Calculated properties

According to RPBE on r2SCAN geometries, amorphous TaN with one added K atom (largest interstitial voids as initial sites, relaxed, arithmetic mean over sites) (remark: the same calculation in r2SCAN missed its lab check; a learned potential made the glass; the glass settled further at some sites; an estimate, as the glass settled further at some sites; other atoms move most in some hops; single hops understate the barrier to diffusion) has a solution energy at the easiest hop's saddle (against bulk K) of 5.25 eV.

At the harmonic transition-state theory on r2SCAN+rVV10//rev-vdW-DF2 level, the reaction HCl* → Cl* + H* on Ni-terminated δ-Ni2Si(100) (axes b < a < c) precovered with 3.8 SiCl per nm² (surface cell area 1.05 nm²) (remark: the same calculation in rev-vdW-DF2 missed its lab check on clean surfaces' barriers) shows a log10 of the forward rate constant in s⁻¹ (200 °C) of 12.0, a log10 of the forward rate constant in s⁻¹ (300 °C) of 12.1, a log10 of the forward rate constant in s⁻¹ (400 °C) of 12.1 and a log10 of the backward rate constant in s⁻¹ (300 °C, per site at unit coverages) of 5.1.